Calculated properties

Task: estimate the HSE06 ΔSCF on r2SCAN geometries result for the nearest metal to an H on metal at an O vacancy holding one H (charge +1) in amorphous In-Ga-Zn-O (In:Ga:Zn = 3:1:1) (remark: not checked against measurements; a learned potential made the glass; some sites include a lasting rearrangement of the glass).
Answer: 1σ scatter in ΔEB(Ga 2p) over 8 sites where the atom is Ga 0.35 eV and 1σ scatter in ΔEB(In 3d) over 10 sites where the atom is In 0.20 eV

Q: What does LAK ΔSCF on r2SCAN geometries give for a metal with a share of the trapped electrons at interstitial H (charge -1; with two electrons trapped on metals) in low-density a-InGaZnO₄ (ρ = 5.24 g/cm³) (remark: not checked against measurements; a learned potential made the glass; most sites include a lasting rearrangement of the glass; most sites are probably less stable than at charge +1)?
A: The 1σ scatter in ΔEB(Ga 2p) over 11 sites where the atom is Ga is 0.18 eV.

Q: What does LAK ΔSCF on r2SCAN geometries give for the metal atom (of those within 4 Å) whose 1s level changes most at an O vacancy (charge +2) in amorphous indium gallium oxide with an atomic In:Ga ratio of 3:1 (remark: not checked against measurements; a learned potential made the glass; some sites aren't minima in HSE06; some sites include a lasting rearrangement of the glass)?
A: The 1σ scatter in ΔEB(Ga 2p) over 8 sites where the atom is Ga is 0.36 eV and the 1σ scatter in ΔEB(In 3d) over 27 sites where the atom is In is 0.26 eV.